RaCr(PO4)2 in C2/m by r2SCAN+U → average Bader volume of Ra 28.4 Å3, average Bader volume of Cr 6.7 Å3, average Bader volume of P 2.8 Å3, average Bader volume of O 15.1 Å3
Ba₈RhPdPt₂ in Cmmm by r2SCAN meta-GGA → average Bader volume of Ba 41.1 Å3, average Bader volume of Rh 47.1 Å3, average Bader volume of Pd 47.5 Å3, average Bader volume of Pt 47.5 Å3
YMg₂Al in P4/mmm by r2SCAN meta-GGA → average Bader volume of Y 19.3 Å3, average Bader volume of Mg 15.2 Å3, average Bader volume of Al 42.0 Å3
Sc₃AuN in Imma by r2SCAN meta-GGA → average Bader volume of Sc 11.0 Å3, average Bader volume of Au 36.7 Å3, average Bader volume of N 14.4 Å3
AgMgVO4 in Pnma by r2SCAN meta-GGA → average Bader volume of Ag 17.0 Å3, average Bader volume of Mg 5.0 Å3, average Bader volume of V 7.2 Å3, average Bader volume of O 13.7 Å3
CaYPt₂Ga₂ in P3̄m1 by r2SCAN meta-GGA → average Bader volume of Ca 13.8 Å3, average Bader volume of Y 14.4 Å3, average Bader volume of Pt 29.4 Å3, average Bader volume of Ga 18.3 Å3
SrSn₆Bi₂ in C2/m by r2SCAN+rVV10 → average Bader volume of Sr 20.8 Å3, average Bader volume of Sn 30.3 Å3, average Bader volume of Bi 35.4 Å3
pyroxene-type BiGaO₃ by r2SCAN meta-GGA → average Bader volume of Bi 18.7 Å3, average Bader volume of Ga 8.5 Å3, average Bader volume of O 14.1 Å3
LaScC in Pmmn by r2SCAN+rVV10 → average Bader volume of La 35.3 Å3, average Bader volume of Sc 14.3 Å3, average Bader volume of C 19.5 Å3
Rh₃CuGa₂ in P3̄m1 by r2SCAN meta-GGA → average Bader volume of Rh 15.8 Å3, average Bader volume of Cu 10.4 Å3, average Bader volume of Ga 10.7 Å3
RbGeF₅ in P4/mmm by r2SCAN meta-GGA → average Bader volume of Rb 25.7 Å3, average Bader volume of Ge 5.5 Å3, average Bader volume of F 15.6 Å3
Pd₂Cu₂As in C2/c by r2SCAN meta-GGA → average Bader volume of Pd 16.0 Å3, average Bader volume of Cu 11.2 Å3, average Bader volume of As 14.9 Å3
La₂TiIr₃Ge₄ in P4̄m2 by r2SCAN meta-GGA → average Bader volume of La 20.7 Å3, average Bader volume of Ti 11.7 Å3, average Bader volume of Ir 23.6 Å3, average Bader volume of Ge 17.0 Å3
SrVO₂(PO₄) in P2₁/c by r2SCAN meta-GGA → average Bader volume of Sr 17.2 Å3, average Bader volume of V 6.5 Å3, average Bader volume of P 2.8 Å3, average Bader volume of O 14.6 Å3
Ba₂OBr₂ in Ibam by r2SCAN+rVV10 → average Bader volume of Ba 27.8 Å3, average Bader volume of O 16.1 Å3, average Bader volume of Br 41.5 Å3
CaMgAsI in R3̄m by r2SCAN+rVV10 → average Bader volume of Ca 14.4 Å3, average Bader volume of Mg 6.8 Å3, average Bader volume of As 44.4 Å3, average Bader volume of I 51.0 Å3
C13H8N2O5 in Fdd2 by r2SCAN+rVV10 → average Bader volume of C 10.1 Å3, average Bader volume of H 5.8 Å3, average Bader volume of O 16.8 Å3, average Bader volume of N 7.1 Å3
Zr₃Co₆Ge₂ in Im3̄m by r2SCAN meta-GGA → average Bader volume of Zr 15.9 Å3, average Bader volume of Co 12.6 Å3, average Bader volume of Ge 17.6 Å3
Cu2ZnInSe4 in I-42m by r2SCAN meta-GGA → average Bader volume of Cu 15.0 Å3, average Bader volume of Zn 14.8 Å3, average Bader volume of In 20.7 Å3, average Bader volume of Se 29.5 Å3
CoNi3Ge4 in Pm by r2SCAN meta-GGA → average Bader volume of Co 11.7 Å3, average Bader volume of Ni 11.9 Å3, average Bader volume of Ge 14.5 Å3
LaY₅Cu₄ in P4/mmm by r2SCAN meta-GGA → average Bader volume of La 39.1 Å3, average Bader volume of Y 18.9 Å3, average Bader volume of Cu 25.9 Å3
Ni₂CuZn in I4/mmm by r2SCAN meta-GGA → average Bader volume of Ni 11.5 Å3, average Bader volume of Cu 11.1 Å3, average Bader volume of Zn 10.8 Å3
C₁₆H₁₇ClO₆ in C2 by r2SCAN+rVV10 → average Bader volume of C 9.0 Å3, average Bader volume of H 5.8 Å3, average Bader volume of O 15.3 Å3, average Bader volume of Cl 32.2 Å3
La₂YPt₂ in P4/mbm by r2SCAN meta-GGA → average Bader volume of La 22.9 Å3, average Bader volume of Y 23.0 Å3, average Bader volume of Pt 31.0 Å3